{"formula": "B dopant occupying Si site 2 in layer 3 of an amorphous Ti0.62(Si,Ge)0.38 contact to Si0.5Ge0.5 (2 Ge and 2 Si nearest neighbors, sample 1)", "xc": "r2SCAN (VASP, unrelaxed, k points: 2)", "E_seg (bulk → site) [eV]": -0.19, "shift in the Schottky barrier for electrons [eV]": 0.429}
{"formula": "As_Si in the film at the a-Ti0.50Si0.50/Si interface (sample 6, site 10, neighbors: 4 Ti, 4 Si)", "xc": "HSE06 + spin-orbit coupling", "E_seg (bulk → site) [eV]": -0.57, "shift in the Schottky barrier for electrons [eV]": -0.028}
{"formula": "substitutional Ga at the Ge site with 4 Ti and 2 Si neighbours (site 3) in the amorphous layer of the a-Ti0.33(Si,Ge)0.67/Si0.5Ge0.5 contact (sample 3)", "xc": "HSE06 + spin-orbit coupling", "E_seg (bulk → site) [eV]": -0.46, "shift in the Schottky barrier for electrons [eV]": 0.135}
{"formula": "a-Ti0.50(Si,Ge)0.50/Si0.5Ge0.5 (contact sample 22, dopant: P on Ge, plane 4, site 3, NN: 2 Ge, 2 Si)", "xc": "r2SCAN (VASP, unrelaxed)", "E_seg (bulk → site) [eV]": -0.2, "shift in the Schottky barrier for electrons [eV]": -0.650}
{"formula": "B substituting for Si in plane 5 (site 2, 4 Si neighbors) at the a-Ti0.33Si0.67/Si interface, sample 4", "xc": "HSE06 + spin-orbit coupling", "E_seg (bulk → site) [eV]": -0.23, "shift in the Schottky barrier for electrons [eV]": 1.291}
{"formula": "substitutional As dopant on the Si site with 7 Ti and 2 Si neighbours (site 3) in an amorphous Ti0.50(Si,Ge)0.50 contact layer on Si0.5Ge0.5 (sample 2)", "xc": "r2SCAN (VASP, unrelaxed)", "E_seg (bulk → site) [eV]": -0.78, "shift in the Schottky barrier for electrons [eV]": -0.005}